Calculated properties

Crystal, Symmetry, Case, Functional, Remark, Result
monoclinic HfO₂, -, "(Cuᵢ–Mg_Hf) defect complex, charge -3, atom: Cu with 4 O at 1.94 to 2.49 Å, 1 Mg at 2.53 Å and 3 Hf at 2.56 to 2.75 Å, part of the defect", r²SCAN ΔSCF, "such values missed their lab check, which had only other elements", core-level Cu 2p binding-energy shift (relative to Cu on Hf's site at charge -3) 1.71 eV; initial-state part of the Cu 2p shift (relative to Cu on Hf's site at charge -3) 2.37 eV; final-state (screening) part of the Cu 2p shift (relative to Cu on Hf's site at charge -3) -0.66 eV
Cu2O, Pn-3m, "Cl on O's site next to Cl on O's site, charge 0, atom: Cu with 1 O at 2.03 Å, 1 Cl at 2.22 Å and 4 Cu at 2.41 to 2.49 Å, part of the defect", r²SCAN ΔSCF, "such values missed their lab check, which had only other elements", core-level Cu 2p binding-energy shift (relative to the perfect crystal) 0.10 eV; initial-state part of the Cu 2p shift (relative to the perfect crystal) 0.07 eV; final-state (screening) part of the Cu 2p shift (relative to the perfect crystal) 0.03 eV
GaAs, -, "(Liᵢ–Cu_Ga) defect complex, charge -1, atom: Cu with 4 As at 2.32 to 2.42 Å and 1 Li at 2.38 Å, part of the defect", HSE06 ΔSCF on r²SCAN geometries, "such values missed their lab check, which had only other elements; one k-point can split like atoms by about 0.3 eV", core-level Cu 2p binding-energy shift (relative to Cu on Ga's site at charge -2) 0.52 eV